First-principles data

compound & space group & system & functional & remark & result \\
\hline
zinc-blende AlP & F-43m & As on Al's site, neutral & r2SCAN meta-GGA & - & displacement of As from the lattice site 0.00 Å \\
an adlayer of CH3 on Si-terminated Mo5Si3(110) & - & 1.01 nm² cell & rev-vdW-DF2 & - & work function (7.0 per nm²) 3.82 eV; mean Bader charge per adsorbate (7.0 per nm²) -0.54 e; work function (9.0 per nm²) 3.76 eV; mean Bader charge per adsorbate (9.0 per nm²) -0.56 e; work function (9.9 per nm²) 3.74 eV; mean Bader charge per adsorbate (9.9 per nm²) -0.57 e \\
Zr adatom on the mixed Al/Zr-terminated ZrAl(111) surface (CrB structure) & - & lowest-energy termination, no surface reconstruction & RPBE & not checked against measurements; uses lower magnetic states in which it wasn't relaxed & effective formation energy (against the bulk, stoichiometric crystal at 300 °C) 1.11 eV \\
isolated slab with 8 metal-atom layers built from bulk ferroelectric Pca21 Hf$_{0.5}$Zr$_{0.5}$O$_{2}$ in the (001) orientation & - & polar axis: c, cation order: alternating Hf/Zr planes, substitution: 2 F for one O, substitutions per face: 2 per 26 Å² cell, face labels: by as-cut polarization & r²SCAN+rVV10 & not checked against measurements; the film left that phase as it relaxed, and what it became depends on the search & effective coordination number in cation layer 1 (counted from the polarization's positive face) 6.9; effective coordination number in cation layer 2 (counted from the polarization's positive face) 6.8; effective coordination number in cation layer 3 (counted from the polarization's positive face) 6.7; effective coordination number in cation layer 4 (counted from the polarization's positive face) 6.7; effective coordination number in cation layer 5 (counted from the polarization's positive face) 6.7; effective coordination number in cation layer 6 (counted from the polarization's positive face) 6.7 \\
reaction WOBr₄(g) → WBr₄(g) + O(g) & - & - & r²SCAN-D4//ωB97X-D3(BJ) & not checked against measurements & bond dissociation energy at 0 K 6.16 eV \\
monoclinic InGaZnO$_{4}$ & P2/m & O interstitial ($\mathrm{O_{i}}$), Ga/Zn row ordering, q = +1, point group C1, approximately Cs & r2SCAN meta-GGA & - & bond length O-O (at the defect) 1.343 Å; net spin moment 1 μB \\
CO$_{2}$ adsorbed on the Ru(0001) surface precovered with 5.9 × 10^14 CO/cm² & - & cell cross-section 1.02 nm^2 & rev-vdW-DF2 & - & net Bader charge on the adsorbate -0.84 e; work function change on adsorption 0.15 eV; highest harmonic wavenumber of the adsorbate 1323 cm-1 \\
(111)-oriented polar orthorhombic Hf$_{0.5}$Zr$_{0.5}$O$_{2}$ (space group Pca2_1) between short-circuited (0001)-oriented ruthenium electrodes & - & 6 cation planes thick, ordered alloy, hcp Ru strained to fit the film, abrupt single-domain model, polarization counted from cubic fluorite, with W in place of all the outermost cations and 1 O added for each outermost cation at its top interface, polarized away from the top interface & LDA on r²SCAN+rVV10 geometries & not checked against measurements; the film became distorted at an interface & out-of-plane electric field in the film (negative if it opposes the polarization) 1.3 MV/cm \\
polar orthorhombic (Pca21) ZrO$_{2}$ with Si on 6.25% of the cation sites & - & (001) film, -1% biaxial strain, one Zr$_{30}$Si$_{2}$O$_{64}$ SQS & r²SCAN+rVV10 & - & volume per cation site 33.43 Å³; mean polar displacement of the anions from their fluorite sites 0.226 Å; mean in-plane stress (positive if tensile) -4.1 GPa \\
interstitial O$_{2}$ in amorphous InGaZnO_x (In:Ga:Zn = 3:1:1) & - & site by a void, relaxed structure for q = 0: triplet O$_{2}$, zero metal coordination on each O & r2SCAN meta-GGA & a learned potential made the glass; not checked against measurements, and a related check on crystals missed; one site in one model & effective correlation energy U 0.43 eV \\
gas-phase dissociative electron attachment e⁻ + In(MeCp)Me2 → InMe2 + MeCp⁻ & - & - & PBE0-D3(BJ)//ωB97X-D3(BJ) & not checked against measurements & thermochemical threshold energy at 0 K 0.88 eV \\
an isolated pair of neutral Li and F atoms & - & lowest electronic state found, relative to the separate atoms & scalar-relativistic LDA & not checked against measurements & interaction energy (0.6 Å apart) 50.46 eV; interaction energy (0.7 Å apart) 30.62 eV; interaction energy (0.8 Å apart) 16.34 eV; interaction energy (0.9 Å apart) 6.825 eV; interaction energy (1 Å apart) 0.857 eV; interaction energy (1.1 Å apart) -2.737 eV \\
hexagonal Laves phase YOs$_{2}$ & - & geometry optimized at the r²SCAN level & PBEsol + Boltzmann transport with a constant mean free path & the same calculation in r2SCAN missed its lab check & apparent carrier density from the size of the mean Hall coefficient at 295 K 4.43 ×10²² cm⁻³; Hall mobility at 295 K per nm of mean free path 1.38 cm²/(V s) \\
c-BN & - & P substituting for N ($\mathrm{P_{N}}$) & HSE06 hybrid DFT & - & highest stable charge 1 e; lowest stable charge 0.00 e \\
MoBr$_{4}$* → MoBr$_{3}$* + Br* on Mo(110) precovered with 8.0 N/nm² & - & cell cross-section 1.12 nm^2 & r²SCAN+rVV10//rev-vdW-DF2 & the same calculation in rev-vdW-DF2 missed its lab check on clean surfaces' barriers; the saddle has no imaginary mode on a rigid slab; the layer rearranges into a higher form than its reference, and a lower one may exist; the clean surface's value is doubtful & energy of the transition state less that on the clean surface, both relative to the gas 3.63 eV \\
low quartz (SiO$_{2}$) & - & C substituting for O adjacent to a H interstitial defect ($\mathrm{C_{O}}$–$\mathrm{H_{i}}$), spin-polarized, total moment 1 μB at charge state 0 and 0 μB at charge state -1 & DD-r²SCAN & such barriers missed their lab check, and real ones can be far lower & classical capture barrier from the configuration-coordinate curves (electron capture at charge 0) 1.22 eV; Marcus capture barrier (electron capture at charge 0) 1.10 eV \\
SrTiO3 & Pm-3m & cubic perovskite structure, in shear on (110) along [1-10], other stresses relaxed & r2SCAN meta-GGA & in r2SCAN the structure is unstable, or nearly so, even before it's strained & volume change (at 21% shear strain) 4.8 %; volume change (at 24.5% shear strain) 6.3 %; volume change (at 28% shear strain) 8.0 %; volume change (at 31.5% shear strain) 9.7 %; volume change (at 35% shear strain) 11.6 %; volume change (at 38.5% shear strain) 13.5 % \\
Si$_{3}$N$_{4}$(0001) (β phase, NH$_{2}$: 6.0 nm⁻², NH: 6.0 nm⁻²) & - & adsorbed product of the step N-H* + Hf(MeCp)2Me(OMe) → N-Hf(MeCp)2(OMe)* + CH4, adsorbate coverage of 0.67 per nm² & r²SCAN on r²SCAN+rVV10 geometries & the product may have lower forms & shift of the vacuum level by the adsorbate (relative to the adsorbate-free surface) -0.15 eV \\
wurtzite GaN & P63mc & Cr on Ga's site, charge 0, spin 3/2, about C1 symmetry, nucleus: N with 3 Ga at 1.95 Å and 1 Cr at 1.96 Å, 1.96 Å from the atom with the most spin & r²SCAN on HSE06 geometries & in a test radical the isotropic part was over 25% off the all-electron value & isotropic ¹⁴N hyperfine coupling a -2.53 MHz; axial ¹⁴N hyperfine coupling b (A∥ = a + 2b) -0.70 MHz \\
reactant complex of the gas-phase ligand exchange WH2Cp2 + AlCl3 → WH2CpCl + AlCpCl2 & - & 2S+1 = 1 & PW6B95-D3(BJ)//ωB97X-D3(BJ) & not checked against measurements & enthalpy at 298 K relative to the separated reactants -161.6 kJ/mol \\
Ti(NH$_{3}$)Br$_{4}$* → Ti(HBr)(NH$_{2}$)Br$_{3}$* on N/Ti-terminated TiN(100) & - & - & RPBE//rev-vdW-DF2 & this method puts whole depositions too far uphill; a bond is so stretched that an adsorbate may be little more than its pieces & reaction energy (each species adsorbed separately) 1.23 eV \\
wurtzite AlN & - & Al antisite on the N site ($\mathrm{Al_{N}}$), charge +3, spin 1/2, about C1 symmetry, nucleus: Al with 2 N at 2.00 to 2.08 Å and 4 Al at 2.31 to 2.61 Å, part of the defect and with the most spin & PBEsol on HSE06 geometries & this charge is never the stable one; the isotropic part lacks core polarization & isotropic ²⁷Al hyperfine coupling a 118 MHz; axial ²⁷Al hyperfine coupling b (A∥ = a + 2b) 51.0 MHz \\
ceria (CeO2) & Fm-3m & Ti on Ce's site, with the pure elements as reservoirs & HSE06 hybrid DFT & a hybrid suits this metal reservoir poorly; not checked against measurements & formation energy with Fermi level in mid gap 3.12 eV; most stable charge with Fermi level in mid gap 0.00 e; formation energy with Fermi level at valence band top (charge +4) -1.90 eV; formation energy with Fermi level at valence band top (charge +3) -1.21 eV; formation energy with Fermi level at valence band top (charge +2) -0.04 eV; formation energy with Fermi level at valence band top (charge 0) 3.12 eV \\
coincidence interface of Cu(111) with N-terminated WC-type TaN(0001) & - & 4:3 coincidence cell, rotation angle 30°, TaN strained by -0.6% and -0.6% & r2SCAN meta-GGA & not checked against measurements; an idealized interface & work of cleaving inside the Cu, leaving its interfacial layer attached 3.32 J/m² \\
La substituting for Hf paired with an O vacancy at the 180° domain wall on (010) in polar orthorhombic (Pca2₁) HfO$_{2}$ & - & tetragonal distortion in antiphase across a Pbca-like boundary, polar layers not offset, net charge +1, pair at nonpolar parent coordinates (0, 0, 0) and (0.25, -0.25, 0.25), O site of coordination number 3, 53 Å² of boundary per pair & PBEsol on r²SCAN+rVV10 geometries & not checked against measurements; the defect's form is only metastable; a lower form on the path isn't counted; uncorrected for its images' field, which can attract the wall & binding energy to the wall (positive if they attract) -0.038 eV \\
tetragonal Zn$_{2}$SnO$_{4}$ & P4$_{1}$22 & Bi substituting for Sn ($\mathrm{Bi_{Sn}}$) & r2SCAN meta-GGA & - & Bader charge of the Bi atom (defect charge +1) 2.56 e; Bader charge of the Bi atom (defect charge 0) 2.18 e; Bader charge of the Bi atom (defect charge -1) 1.92 e \\
cubic GaAs & F-43m & Sb_Ga at the ESF on the (111) plane, in the q = 0 charge state & r²SCAN (VASP) & - & relaxation volume (far from the fault) 21.1 Å³ \\
gas-phase DEA reaction ZnHF + e⁻ → ZnH⁻ + F & - & - & CCSD(T)//ωB97X-D3(BJ) & not checked against measurements & thermochemical threshold energy at 0 K 4.74 eV \\
diamond cubic Si & Fd-3m & interstitial N next to interstitial O, charge -1, Cs symmetry, atom: the defect's O, with 2 Si as neighbours & r2SCAN meta-GGA & - & bond angle Si-O-Si 143 degrees \\
MoSi$_{2}$ & - & [001]-oriented step edge on the (110) face, C11b structure, unreconstructed, one layer high, from the vicinal (530) surface with terraces 9.0 Å wide & DFT (PBEsol) & - & lowering of the step energy by relaxation (per period) 161 meV; number of missing neighbours per period (within 3.13 Å, beyond the terraces') 6; step period 7.82 Å; step height 2.26 Å \\
vapor-phase Si(NH$_{2}$) splitting into one silicon atom and NH$_{2}$ & - & - & r²SCAN-D4//ωB97X-D3(BJ) & not checked against measurements & bond dissociation energy at 0 K 4.29 eV \\
a-In–Ga–Zn–O with cation ratio In:Ga:Zn = 1:3:2 & - & Ga atom (neighbours O at 1.81, 1.85 and 1.87 Å; H at 1.84 Å; nearest metal Zn at 2.83 Å; 1.79 Å from the defect) at an O vacancy holding one H (charge 0; as H on metal; the missing O was bonded to 2 Ga and 1 Zn; nearest metals Ga at 1.8 Å, Ga at 1.9 Å, Zn at 2.6 Å, Ga at 3.5 Å and Zn at 3.6 Å) & r2SCAN meta-GGA & a learned potential made the glass; this form is never the stable one in HSE06 & net s spin on the atom (in its PAW sphere) 0.043 electrons; net p spin on the atom (in its PAW sphere) 0.047 electrons; net d spin on the atom (in its PAW sphere) 0.010 electrons \\